{"formula": "AlNb4C3", "sg": "No. 194", "experimental value": "density 7 g/cm³ (413 MAX phase)", "xc": "r²SCAN", "ρ_calc [g cm⁻³]": 6.95, "E_hull (compound itself excluded from the hull) [meV atom⁻¹]": 12, "crystal binding energy relative to isolated atoms [eV atom⁻¹]": 7.17, "electronic DOS g(E_F) [per eV per atom]": 0.28}
{"formula": "Co6GaGe", "sg": "P4/mmm", "xc": "r²SCAN", "ρ_calc [g cm⁻³]": 9.08, "E_hull (compound itself excluded from the hull) [meV atom⁻¹]": 12, "crystal binding energy relative to isolated atoms [eV atom⁻¹]": 4.42, "electronic DOS g(E_F) [per eV per atom]": 0.39}